First-principles data

At the r2SCAN meta-GGA level, MgHf2Pd3 (P-3m1) shows an interband ε2 (0.5 eV) of 119, an interband ε2 (0.75 eV) of 46, an interband ε2 (1 eV) of 23, an interband ε2 (1.25 eV) of 13, an interband ε2 (1.5 eV) of 8.6 and an interband ε2 (2 eV) of 6.5.
At the r2SCAN meta-GGA level, Co₂Ga₅ (P6₃/mmc, hexagonal) shows an interband ε2 (0.5 eV) of 37, an interband ε2 (0.75 eV) of 51, an interband ε2 (1 eV) of 34, an interband ε2 (1.25 eV) of 27, an interband ε2 (1.5 eV) of 23 and an interband ε2 (2 eV) of 21.